Q: What does PBEsol give for interstitial Mg in AlSb (space group F-43m) (charge +2)?
A: The distance between Mg and its 4 nearest Al neighbours is 2.85 angstrom, the spring constant along the Mg–Al axis for each of the 4 nearest Al atoms is 2.2 eV/Å², the distance between Mg and its 6 nearest Sb neighbours is 3.08 angstrom and the spring constant along the Mg–Sb axis for each of the 6 nearest Sb atoms is 1.0 eV/Å².